Calculated properties

[derived from DFT (r2SCAN)] In4Ba6NHOF24 (space group P1), start: r²SCAN: band gap of the r2SCAN run from which G0W0 starts = 1.77 eV
[derived from DFT (r2SCAN)] hieratite (potassium silicofluoride): band gap of the r2SCAN run from which G0W0 starts = 8.60 eV
[DFT (r2SCAN)] Sr2BiFeO6 (space group C2/m): band gap of the r2SCAN run from which G0W0 starts = 0.53 eV
[derived from DFT (r2SCAN)] Li6ZnV3O3H6F23 (space group R3): band gap of the r2SCAN run from which G0W0 starts = 3.83 eV
[DFT (r2SCAN)] CaFeO2 (space group P-421m), start: r²SCAN: band gap of the r2SCAN run from which G0W0 starts = 1.19 eV
[derived from DFT (r2SCAN)] NaLiTi2H2F12 (space group C2/c): band gap of the r2SCAN run from which G0W0 starts = 5.20 eV
[derived from DFT (r2SCAN)] Cs8Pb3Sn2S4 (space group P1), start: r²SCAN: band gap of the r2SCAN run from which G0W0 starts = 1.06 eV
[DFT (r2SCAN)] Fe2BaS4 (space group I422), start: r²SCAN: band gap of the r2SCAN run from which G0W0 starts = 1.24 eV
[DFT (r2SCAN)] FeLaPbSrO6 (space group P21), start: r²SCAN: band gap of the r2SCAN run from which G0W0 starts = 0.98 eV
[derived from DFT (r2SCAN)] orthorhombic tritantalum pentanitride: band gap of the r2SCAN run from which G0W0 starts = 1.60 eV
[derived from DFT (r2SCAN)] Cs2PbCdSe4 (space group C2): band gap of the r2SCAN run from which G0W0 starts = 1.49 eV
[DFT (r2SCAN)] In2Cu2O5 (space group P21212), start: r²SCAN: band gap of the r2SCAN run from which G0W0 starts = 1.05 eV
[derived from DFT (r2SCAN)] CuGe12Si16P3 (space group P1): band gap of the r2SCAN run from which G0W0 starts = 0.25 eV
[derived from DFT (r2SCAN)] Al2WO6 (space group Pbcn), start: r²SCAN: band gap of the r2SCAN run from which G0W0 starts = 2.93 eV
[derived from DFT (r2SCAN)] K15Zr8ClO24 (space group P1), start: r²SCAN: band gap of the r2SCAN run from which G0W0 starts = 2.74 eV
[derived from DFT (r2SCAN)] ordered Rb0.5Li0.5NO3 (space group Pc), start: r²SCAN: band gap of the r2SCAN run from which G0W0 starts = 3.84 eV
[DFT (r2SCAN)] La2FeRhO6 (space group P21/c), start: r²SCAN: band gap of the r2SCAN run from which G0W0 starts = 1.15 eV
[derived from DFT (r2SCAN)] BaAu2GeS4 (space group Pban), start: r²SCAN: band gap of the r2SCAN run from which G0W0 starts = 1.88 eV
[derived from DFT (r2SCAN)] RbTlI2Br2 (space group Pnna), start: r²SCAN: band gap of the r2SCAN run from which G0W0 starts = 1.94 eV
[derived from DFT (r2SCAN)] TiGeNOF9 (space group P213), start: r²SCAN: band gap of the r2SCAN run from which G0W0 starts = 3.36 eV
[derived from DFT (r2SCAN)] Ag3InP2O8 (space group C2/m): band gap of the r2SCAN run from which G0W0 starts = 1.77 eV
[derived from DFT (r2SCAN)] WAlO4 (space group P-1): band gap of the r2SCAN run from which G0W0 starts = 0.83 eV
[derived from DFT (r2SCAN)] (NH4)2Rb3Al4TaF22 (space group P1): band gap of the r2SCAN run from which G0W0 starts = 4.84 eV
[derived from DFT (r2SCAN)] Na2Se2O7 (space group C2/c): band gap of the r2SCAN run from which G0W0 starts = 3.96 eV
[derived from DFT (r2SCAN)] AcS2 (space group C2/m): band gap of the r2SCAN run from which G0W0 starts = 0.94 eV
[derived from DFT (r2SCAN)] TiIn8CaNa10S20 (space group P2): band gap of the r2SCAN run from which G0W0 starts = 1.55 eV
[derived from DFT (r2SCAN)] TaAl3Li6F20 (space group Cmm2): band gap of the r2SCAN run from which G0W0 starts = 2.48 eV